crystal; symmetry; system; functional; remark; result
amorphous In-Ga-Zn oxide (In:Ga:Zn = 3:1:2); -; O atom (bonded to 3 In at 2.11 to 2.15 Å), defect-free, quenched sample 5; r2SCAN with semicore states; "such values missed their lab check; a learned potential made the glass"; quadrupole coupling C_Q of ¹⁷O 4.76 MHz
Pca2₁ ZrO2 with Ca on 3.12% and Mo on 3.12% of the cation sites; -; stress-free, one quasi-random Zr30CaMoO64 cell, uniform polarization reversal with the polar and spacer layers swapping roles; r2SCAN+rVV10; -; "volume per cation site (at the transition state) 34.16 Å³; calculated band gap (at the transition state) 2.4 eV"
amorphous indium gallium zinc oxide with an atomic ratio of In:Ga:Zn = 5:1:6; -; mean spectrum of 8 random O atoms, defect-free, quenched sample 4, 1 eV broadening, energy scale calibrated to ZnO's measured peak; r2SCAN with half a core hole; "not checked against measurements; a learned potential made the glass"; peak cross-section of the O K-edge absorption (the only peak) 0.99 Mb
reaction of HCl with YCl2(H2O)–OY(OH)2(H2O) (model compound for Y2O3) that cleaves the Y–O linkage in aqueous solution; -; 3 further explicit waters, etchant at 1 mol/L, its parts already together, an alternative to the lowest path found, a path on which the metal first binds the new group; ωB97M-V/SMD//B3LYP-D4; "this method missed its lab check; the metal has fewer neighbors than in many solids, so may react far more easily than its film; the metal may hold too few waters; ωB97M-V's barriers on metals are below measured ones; forms with a further bridge, which can be much lower, were left out"; Gibbs energy barrier at 25 °C (largest rise from the reactants or any minimum reached first) 72.5 kJ/mol
ZnO; -; Y_Zn center, charge +1, no free-carrier scattering, 1e20 defects/cm³; HSE06 (partly with r2SCAN force constants) + T-matrix and Boltzmann transport; "the same calculation in r2SCAN missed its lab check on dopants that give free carriers; the defect's scattering is probably a little low; the longest shear waves are probably too slow"; "mean phonon-defect scattering rate (0.5 THz) 0.28 ns⁻¹; mean phonon-defect scattering rate (1 THz) 4.1 ns⁻¹"
gaseous GeH3(NH2); -; name: aminogermane; ωB97M-V//ωB97X-D3(BJ); -; "N 2p share of the orbital emptied by vertical ionization 79 %; H 1s share of the orbital emptied by vertical ionization 15 %; root-mean-square radius of the orbital emptied by vertical ionization 1.5 Å"
InGaZnO4 quenched into the amorphous state at 3 K ps⁻¹; -; "Ga atom (bonded to 4 O; 3.92 Å from the defect) at an O vacancy holding one H (charge +1; as H on metal; the missing O was bonded to 2 Ga and 1 Zn; nearest metals Ga at 1.7 Å, Zn at 1.8 Å, Ga at 2.1 Å, Zn at 3.6 Å and In at 3.6 Å)"; r²SCAN; "not checked against measurements; a learned potential made the glass; includes a lasting rearrangement of the glass; without the cell's charged background, about 0.2 eV higher per unit of positive charge; with the core hole its sign may differ"; "initial-state Ga 1s binding-energy shift (relative to its element's mean in the defect-free film) 0.30 eV; initial-state Ga 1s binding-energy shift (relative to the same atom without the defect) -0.09 eV"
perovskite SrHfO3:Sc,F (1 Sc_Hf + 1 F_O per 8 f.u.); -; lowest arrangement found, stress-free, space group P1; r2SCAN+rVV10; not checked against measurements; "largest displacement of O from its ideal site 0.48 Å; largest displacement of F from its ideal site 0.46 Å"
TiN(100) (clean surface); -; "C atom (bonded to 3 H and Al, and to Ti of the surface; one of 2 alike) of intact adsorbed AlMe3, coverage 0.86 per nm²"; RPBE ΔSCF on r2SCAN+rVV10 geometries; "its lab check passed, but had no case like this; the hole is probably overscreened in this small cell"; core-level C 1s binding energy (from the Fermi level, calibrated to one measured line) 284.40 eV
a-Si3N4 with 4.3 NH2/nm² and 4.3 NH/nm²; -; "reaction N-H* + Mo(MeCp)(CO)2(NO) → N-Mo(CO)2(NO)* + MeCpH (Mo(MeCp)(CO)2(NO) = dicarbonyl(methylcyclopentadienyl)(nitrosyl)molybdenum) at a full inhibitor layer of acetylacetone (enol) (bound by Hacac + NH2* → C5H7O2* + NH3; 3.4 per nm²), less one molecule per cell,, 1.16 nm² cell"; optB88-vdW//r2SCAN+rVV10; "not checked against measurements; an unconfirmed saddle; its edge-sharing tetrahedra may be unusually reactive; one patch of a glass that a learned potential made; the slab has a lower form"; "transition-state energy (relative to the separated reactants) 1.50 eV; activation barrier (from the adsorbed state) 2.53 eV; shift of the transition-state energy by the inhibitor (inhibited less uninhibited surface, each at its best site) 1.04 eV"
Al2O3 (amorphous, 7.2 surface OH per nm²); -; "surface Al atom (bonded to 5 O, and to O of the adsorbate; 2.1 Å below the adsorbate-free surface's top heavy atom) beside intact adsorbed CoCp(CO)2, coverage 0.90 per nm²"; PBEsol ΔSCF on r2SCAN+rVV10 geometries; "its lab check passed, but had no case like this; one small patch, and a learned potential made the glass; the surface is metastable, as it has a lower form"; core-level Al 2p3/2 binding-energy shift (relative to the substrate's own line) 0.78 eV
hydroxylated α-cristobalite SiO2(101) (4.9 OH/nm², single silanols); -; "etch step (*O)2TiF2 + H2O(g) → (*O)TiF2(OH) + *OH (H2O breaking the Ti-O back bond; once the site has reacted with 1 HF; Ti in place of the reacting Si atom; the site also has a dative bond to *OH), 1.63 nm² cell"; RPBE//r2SCAN+rVV10; "not checked against measurements; other bonds change too"; reaction energy (from the separated reactants to the product, at the best site found) 0.38 eV
HfZrO4; Pc; nearest-neighbor Y_Zr–V_O pair, polar orthorhombic phase, Hf and Zr in alternate (001) planes, charge +1, on the O site with 2 Zr at 2.04 to 2.16 Å and 1 Hf at 2.13 Å, atom: Hf with 6 O at 2.02 to 2.16 Å, 2.4 Å from the defect; HSE06 ΔSCF on r2SCAN geometries; "such values missed their lab check, which had only other elements; the frozen core may make Hf's shifts 10 to 20% too large"; core-level Hf 4f binding-energy shift (relative to the perfect crystal) 0.25 eV
a-In-Ga-O (cation ratio In:Ga = 1:1); -; "O atom (neighbours Ga at 1.89 Å (which has 4 O), In at 2.08 Å (4 O), In at 2.18 Å (5 O); 2.12 Å from the defect) at an O vacancy (charge +2; the missing O was bonded to 2 In and 1 Ga; nearest metals In at 2.2 Å, In at 2.4 Å, Ga at 2.8 Å, Ga at 3.1 Å and Ga at 3.4 Å)"; LAK on r2SCAN geometries; "such values missed their lab check; a learned potential made the glass; includes a lasting rearrangement of the glass"; "quadrupole coupling C_Q of ¹⁷O 5.12 MHz; field-gradient asymmetry η 0.61"
bare monoclinic HfO2(001); -; "etch step *HfBr + HBr(g) → *HfBr-Br + H (on 1 O) (HBr splitting its H-Br bond; once the site has reacted with 1 HBr), 1.06 nm² cell"; HSE06-D3(BJ)//r2SCAN+rVV10; "not checked against measurements; the surface is metastable, as it has a lower form"; "adsorption energy before reaction (negative if bound) -0.57 eV; reaction energy (from the separated reactants to the product) -1.33 eV"
one W atom on free-standing monolayer 1H-MoS2 with a 21.8° tilt boundary of pentagons and heptagons, with S-S bonds; -; where it lands; r2SCAN+rVV10; this method missed its lab check; distance from the sheet's mid-plane 0.00 Å
amorphous In-Ga-Zn oxide (In:Ga:Zn = 1:3:2); -; "O atom (neighbours Ga at 1.86 Å (which has 4 O), Zn at 1.94 Å (4 O), Zn at 1.94 Å (4 O), In at 2.40 Å (4 O); 3.21 Å from the defect) at an O vacancy holding one H (charge 0; as H on metal; the missing O was bonded to 2 In and 1 Ga; nearest metals In at 1.7 Å, In at 2.0 Å, Ga at 2.2 Å, Zn at 3.4 Å and Zn at 3.5 Å)"; LAK on r2SCAN geometries; "not checked against measurements; a learned potential made the glass; this form is never the stable one in HSE06"; "isotropic ¹⁷O hyperfine coupling -65.6 MHz; principal ¹⁷O hyperfine value (smallest in size) -55.3 MHz; principal ¹⁷O hyperfine value (middle in size) -55.4 MHz; principal ¹⁷O hyperfine value (largest in size) -86.0 MHz"
Sc(OH)2(H2O)–NHSc(OH)2(H2O) + H3O⁺(aq) (Sc–N acid hydrolysis, ScN cluster model); -; 3 further explicit waters, etchant at 1 mol/L, hydrolysis; r2SCAN-D4/SMD//B3LYP-D4; "this method missed its lab check; the change with temperature is unreliable; the metal has fewer neighbors than in many solids, so may react far more easily than its film; the metal may hold too few waters; ωB97M-V's barriers on metals are below measured ones; forms with a further bridge, which can be much lower, were left out"; "log10 of the Eyring rate per bond in s⁻¹ (80 °C, 1 mol/L of etchant) 5.0; log10 of the Eyring rate per bond in s⁻¹ (160 °C, 1 mol/L of etchant) 6.2"
InN; -; H_N center; HSE06; "a further charge may be stable; this method missed its lab check"; "highest stable charge 2 e; lowest stable charge 0.00 e"
carbon-doped oxide (SiCOH) with two CH3 for every three Si (amorphous Si27C18O45H54 model); -; reaction Si-CH3 + HF → Si-F + CH4 of one molecule with one Si-CH3 bond, at one 1.83 Å bond picked as typical, with the attacked Si bonded to 3 O and 1 C, and the leaving C to 3 H and 1 Si at angles of 108°, 111° and 113° to the bond; transition-state theory on r2SCAN+rVV10; "not checked against measurements; the glass is a bond-switching model; no tunnelling or back reaction"; log10 of the prefactor in s⁻¹ (including the zero-point term, 900 °C) 12.3
polar orthorhombic Hf0.5Zr0.5O2 (space group 29) with cation-site Gd at 6.25% and compensating O vacancies on 1.56% of the O sublattice; -; clamped to the polar phase's (001) plane at 0% biaxial strain, in its own lowest orientation, one quasi-random Hf15Zr15Gd2O63 cell; HSE06 on r2SCAN+rVV10 geometries; "not checked against measurements; 4f levels left out"; calculated band gap (counting any defect levels) 4.9 eV
Ta at the bcc Mo Σ19(116)[1-10] STGB; -; substituting for Mo, 1.63 solute atoms per nm²; r2SCAN + Landauer transport; "this method missed its lab check on pure metals' clean boundaries; may not be converged"; "specific resistance added to the clean boundary's -0.033 fΩ m²; specific resistance 0.817 fΩ m²; mean electron reflection probability 50.2 %; Landauer conductance per area 0.6143 ×10¹⁵ S/m²"
a shorted capacitor of tetragonal (P4mm) BaTiO3 (001) between O-ended RuO2(110) electrodes; -; 11 cation planes thick, ending in TiO2, rutile RuO2 strained to fit the film, abrupt single-domain model; r2SCAN+rVV10; "not checked against measurements; sensitive to spin"; electric displacement field in the film's middle 19.6 μC/cm²
Co(0001) (clean surface); -; ordered monolayer of the phosphonic acid C11H25O4P (R-PO(OH)2 → RPO3H* + ½ H2, R = 11-hydroxyundecyl), 4.76 molecules per nm², 1 per cell; rev-vdW-DF2; -; "number of gauche bonds in the tails 0 per cell; mean number of bonds to the surface 3 per molecule; mean bond length from the molecule's O to the surface's Co 2.14 Å"
reaction Al(acac)(CH3)* → Al(acac)* + CH3* on Ru(0001); -; acac: acetylacetonate; harmonic transition-state theory on r2SCAN+rVV10//rev-vdW-DF2; the same calculation in rev-vdW-DF2 missed its lab check on barriers; "log10 of the forward rate constant in s⁻¹ (200 °C) 3.2; log10 of the forward rate constant in s⁻¹ (300 °C) 4.9; log10 of the forward rate constant in s⁻¹ (400 °C) 6.0; log10 of the backward rate constant in s⁻¹ (300 °C, per site at unit coverages) 6.7"
oxygen-vacancy–nitrogen complex near the interface of an amorphous Al2O3 film on amorphous InGaZnO4; -; 2.5 Å into the amorphous InGaZnO4 from interface 2; HSE06; "one site in one model; a metastable level; the glass itself may hold the carrier; includes a wider rearrangement of the stack; this method missed its lab check"; transition level above valence band of amorphous InGaZnO4 (+2/+1) 2.10 eV
fluorosilicate glass (SiOF) with 7% F (modelled as Si36F8O68); -; one Xe atom; PBE0-D3(BJ) on r2SCAN+rVV10 geometries; "not checked against measurements; the glass is a bond-switching model"; "barrier to permeation (highest point of the easiest path through the glass, relative to the free gas, median over 5 cells) 1.47 eV; barrier to diffusion (highest point of the easiest path through the glass, relative to the lowest site, median over 5 cells) 1.69 eV"
dipolar dissociation (DD) channel e⁻ + SiH2(NSi2H6) → H⁻ + [SiH(NSi2H6)]⁺ + e⁻ (gas phase); -; -; CCSD(T)//ωB97X-D3(BJ); not checked against measurements; thermochemical threshold energy at 0 K 9.74 eV
gas-phase dissociative electron attachment e⁻ + MgCl(OtBu) → Mg(OtBu) + Cl⁻; -; -; r2SCAN-D4//ωB97X-D3(BJ); not checked against measurements; thermochemical threshold energy at 0 K 1.15 eV
near-interfacial H_i defect in an a-Al2O3/a-InGaZn4O7 stack; -; 0.8 Å into the amorphous Al2O3 from interface 1, bonded to 1 O at charge +1, bonded to 1 Ga at charge -1; HISS; "one site in one model; shallow levels aren't counted"; stable charge across the gap of amorphous InGaZn4O7 1 e
initially bare AlN(10-10), after replacing 2.2 N per nm² by 3 Br each; -; reaction N(surface) + 3 HBr(g) → 3 Br(surface) + NH3(g), 0.93 nm² cell; RPBE//r2SCAN+rVV10; not checked against measurements; "mean reaction energy (from zero up to this coverage) -3.57 eV; mean reaction energy (from 1.1 per nm² up to this coverage) -3.22 eV"
V2N; P-31m; Co_V center, rich limits set by the pure elements or spontaneous vacancies, ignoring other compounds; r²SCAN; not checked against measurements; "solution energy (V-rich, Co from bulk Co) 2.12 eV; solution energy (N-rich, Co from bulk Co) 0.48 eV"